Computed values

When CeYSb2 in R-3m is calculated with GGA-PBEsol, the energy to lift an f electron into the empty bands, in the Hubbard-I limit is 2.4 eV. We ran GGA-PBEsol on PrAlO3 in R-3c and found that its energy to lift an f electron into the empty bands, in the Hubbard-I limit is 5.6 eV. We ran GGA-PBEsol on DyICl2 in C2/m and found that its energy to lift an f electron into the empty bands, in the Hubbard-I limit is 6.0 eV.